First-principles data

Task: estimate the MACE-MPA-0 (machine-learned potential) result for the (110) facet of tetragonal HfTa<sub>2</sub>Mn<sub>3</sub> (P4/mmm) (d<sub>slab</sub> = 8.6 Å).
Answer: surface energy 2.31 J m⁻²

Task: estimate the DFT-PBEsol result for the (110) surface of RuRh3 (P4/mmm) (3.8 Å film).
Answer: surface energy 2.98 J m⁻²

Q: What does r²SCAN+SOC give for the (110) facet of tetragonal Hf<sub>2</sub>Ti<sub>3</sub>CN<sub>4</sub> (I4mm) (d<sub>slab</sub> = 4.4 Å) (remark: doubtful: it includes the strain energy of another functional's geometry)?
A: The surface energy is 1.63 J m⁻².

Q: What does DFT (r2SCAN) give for the (110) facet of cubic MgHfCuZn (F-43m) (d<sub>slab</sub> = 6.7 Å)?
A: The surface energy is 1.62 J m⁻².

Task: estimate the r²SCAN+SOC result for the (10-10) facet of trigonal LaScPd<sub>2</sub>Ga<sub>2</sub> (P-3m1) (d<sub>slab</sub> = 7.7 Å).
Answer: surface energy 1.37 J m⁻²

Task: estimate the DFT (LDA) result for the (101) facet of tetragonal Ti<sub>5</sub>Fe<sub>4</sub>Ga (P4/mmm) (d<sub>slab</sub> = 5.7 Å) (remark: doubtful: it includes the strain energy of another functional's geometry).
Answer: surface energy 2.92 J m⁻²

Q: What does DFT (r2SCAN) give for the (100) facet of orthorhombic Pd<sub>5</sub>Zn<sub>2</sub>Si (Pbam) (d<sub>slab</sub> = 5.4 Å)?
A: The surface energy is 1.49 J m⁻².

Q: What does DFT (r2SCAN) give for the (11-20) facet of trigonal Ti<sub>3</sub>Pt<sub>2</sub>NiGe<sub>3</sub> (P3m1) (d<sub>slab</sub> = 4.1 Å)?
A: The surface energy is 1.99 J m⁻².